CsSbSTe (space group R3m) by WC => hole conductivity effective mass (directional harmonic mean) 0.561 m₀
Mg3HgO4 (space group P3m1) by DFT-PBEsol (remark: doubtful: the gap is so narrow that the bands may be inverted) => hole conductivity effective mass (directional harmonic mean) 0.614 m₀
Li2PbGeTe4 (space group I-42m) by rev-vdW-DF2 => hole conductivity effective mass (directional harmonic mean) 0.382 m₀
In2STeSe (space group Cc) by DFT-r2SCAN (remark: doubtful) => hole conductivity effective mass (directional harmonic mean) 0.536 m₀
Li2TaBiO6 (space group R3) by BLYP => hole conductivity effective mass (directional harmonic mean) 2.175 m₀
Cd3NCl2I (space group Pm) by DFT-HSE06 (remark: doubtful) => hole conductivity effective mass (directional harmonic mean) 0.502 m₀
Ga2Al5P4As3 (space group R3m) by DFT-PBEsol => hole conductivity effective mass (directional harmonic mean) 0.267 m₀
GaAl3P3Sb (space group P3m1) by TASK => hole conductivity effective mass (directional harmonic mean) 0.293 m₀
La3CuO6 (space group P2/m) by r2SCAN+D3(BJ) => hole conductivity effective mass (directional harmonic mean) 2.563 m₀
Ag3Au3TaNbS8 (space group C222) by DFT-PBEsol => hole conductivity effective mass (directional harmonic mean) 0.578 m₀, Hill-averaged shear modulus GH 17.36 GPa, Young's modulus (Voigt–Reuss–Hill average) 44.72 GPa, ω_max(Γ) of the simulation cell 385.4 1/cm, mixing enthalpy with respect to P-4m2 Ag6TaNbS8 and P-4m2 Au6TaNbS8 1.29 meV per atom, polycrystalline Poisson's ratio ν (Hill average) 0.288
Pb3SSe2 (space group P-3m1) by vdW-DF3-opt2 (remark: doubtful) => hole conductivity effective mass (directional harmonic mean) 0.117 m₀
YCrF6 (space group Fm-3m) by DFT (LDA) (remark: doubtful) => hole conductivity effective mass (directional harmonic mean) 7.333 m₀
BaSnSeTe (space group Pmm2) by LAK (remark: doubtful) => hole conductivity effective mass (directional harmonic mean) 0.133 m₀
Rb2HgTe (space group Fm-3m) by DFT (LDA) (remark: doubtful) => hole conductivity effective mass (directional harmonic mean) 0.734 m₀
PbSn2ZnSe4 (space group Cm) by DFT (LDA) (remark: doubtful: the gap is so narrow that the bands may be inverted) => hole conductivity effective mass (directional harmonic mean) 0.228 m₀
MgHg2Zn2S5 (space group R3m) by DFT-r2SCAN => hole conductivity effective mass (directional harmonic mean) 0.396 m₀
CdHgZn4S4Se2 (space group Cm) by DFT-r2SCAN (remark: doubtful) => hole conductivity effective mass (directional harmonic mean) 0.355 m₀
CsBaP (space group P4/nmm) by DFT-r2SCAN (remark: doubtful) => hole conductivity effective mass (directional harmonic mean) 1.140 m₀
Mg4SnGeO8 (space group F-43m) by DFT-PBEsol (remark: doubtful) => hole conductivity effective mass (directional harmonic mean) 0.822 m₀
lithium orthoarsenate (space group I-42m) by DFT-r2SCAN (remark: doubtful) => hole conductivity effective mass (directional harmonic mean) 6.887 m₀
MgCdZnO3 (space group Imm2) by DFT-PBEsol => hole conductivity effective mass (directional harmonic mean) 0.547 m₀, Hill-averaged shear modulus GH 30.59 GPa, Young's modulus (Voigt–Reuss–Hill average) 84.68 GPa, polycrystalline Poisson's ratio ν (Hill average) 0.384, longitudinal sound velocity vl (polycrystalline) 5.552 km/s
Mg3HgS4 (space group P-43m) by MS0 => hole conductivity effective mass (directional harmonic mean) 0.602 m₀
CuIn4AlTe8 (space group P-42m) by DFT (LDA) (remark: doubtful: the gap is so narrow that the bands may be inverted) => hole conductivity effective mass (directional harmonic mean) 0.154 m₀
InAl4P5 (space group R3m) by DFT-PBEsol => hole conductivity effective mass (directional harmonic mean) 0.361 m₀, Hill-averaged shear modulus GH 42.30 GPa, Young's modulus (Voigt–Reuss–Hill average) 108.3 GPa, elastic modulus C11 146.6 GPa, elastic modulus C12 53.95 GPa